compound; case; method; remark; result
hydroxylated monoclinic HfO2(-111) surface with 2.3 terminal and 2.3 bridging OH groups per nm²; reaction O-H* + MoO2Cl2 → O-MoO2Cl* + HCl, 1.31 nm² cell, gas at 10 Pa; transition-state theory on optB88-vdW//r2SCAN+rVV10; "r2SCAN+rVV10 missed its lab check on sticking probabilities; a lower path may exist; with estimated vibrations"; "activation energy of the reaction from the adsorbed state, from the local Arrhenius slope at 250 °C 0.45 eV; log10(k/s⁻¹) from the adsorbed state at 250 °C 9.8; lg(k_rev/s⁻¹), T = 250 °C 8.6; lg of the reactive collision probability at the surface at 250 °C 0.0"
the reaction cyclo[CH2CH2CHCHCH]* → CpH* + H* on Si-terminated tetragonal MoSi2(112); -; harmonic transition-state theory on r2SCAN+rVV10//rev-vdW-DF2; the same calculation in rev-vdW-DF2 missed its lab check on barriers; log10(k_rev/s⁻¹) at 300 °C, per site at unit coverages 2.8